First-principles data

Q: What does DFT-HSE06 give for the (1 0 1) face of Bi1 O2 Zr2 [I4/mmm] (film thickness 3.5 Å) (remark: doubtful: it includes the strain energy of another functional's geometry)?
A: The surface energy is 1.17 J/m².

Task: estimate the r2SCAN+D4 result for the (0 1 0) face of ordered Mg0.2Cd0.8Se [Cm] (film thickness 8.6 Å) (remark: doubtful: it includes the strain energy of another functional's geometry).
Answer: surface energy 0.47 J/m²

Q: What does DFT-r2SCAN give for the (1 0 0) face of Au1 In3 [Pmmn] (film thickness 10.4 Å)?
A: The surface energy is 0.58 J/m².

Q: What does PET-OMat-S (machine-learned potential) give for the (1 0 0) face of Co2 Ir1 [C2/m] (film thickness 8.9 Å)?
A: The surface energy is 2.64 J/m².

Task: estimate the HISS result for the (1 0 0) face of barite-type KBF4 (film thickness 8.6 Å) (remark: doubtful: it includes the strain energy of another functional's geometry).
Answer: surface energy 0.19 J/m²

Task: estimate the DFT-r2SCAN result for the (100) surface of PtCu2Al [I-4m2] (5.6 Å film).
Answer: surface energy 1.78 J/m²

Task: estimate the DFT-PBEsol result for the (10-10) face of Al1 Ca2 Zn3 [P6_3/mmc] (film thickness 14.5 Å).
Answer: surface energy 0.86 J/m²

Q: What does DFT-HSE06 give for the (1 0 0) face of Ca1 O8 V2 Zr1 [I-4m2] (film thickness 7.0 Å)?
A: The surface energy is 0.40 J/m².

Task: estimate the SevenNet-l3i5 (machine-learned potential) result for the (1 0 0) face of B1 S5 Y6 [C2/m] (film thickness 9.4 Å).
Answer: surface energy 1.07 J/m²

Task: estimate the PET-OMat-S (machine-learned potential) result for the (10-10) face of Au2 Cu1 Sc3 Zn3 [P-62m] (film thickness 6.1 Å).
Answer: surface energy 1.39 J/m²

Q: What does DFT-PBEsol give for the (010) surface of Sr2CaAu [Pnma] (15.5 Å film)?
A: The surface energy is 0.48 J/m².

Task: estimate the HSE03+SOC result for the (0 0 1) face of Ge1 Sc2 Te4 [P-1] (film thickness 19.2 Å) (remark: doubtful: it includes the strain energy of another functional's geometry).
Answer: surface energy 0.85 J/m²